{"compound": "reconstructed m-HfO2(001) with S_O substitutions at 8.5 nm⁻², introduced after reconstruction of the bare surface", "system": "recoil ejection of HfS from the surface, kick along the outward normal to the group HfS as a whole with ligands that it shared with its neighbours, which has 2 Hf-O, 3 Hf-S and 1 S-Hf bonds to the surface and whose Hf lies 1.38 Å below the highest atom, 1.06 nm² cell at 0 K, one trajectory after a recoil of 15.58 eV, the departing fragment being the kicked atoms with any ligands that hung on them, less any that have broken away", "method": "r2SCAN molecular dynamics", "fragment rise at 127.84 fs [Å]": 3.53, "fragment rise at 154.84 fs [Å]": 4.01, "fragment rise at 196.84 fs [Å]": 4.53, "fragment rise at 238.84 fs [Å]": 5.03, "fragment rise at 289.84 fs [Å]": 5.53}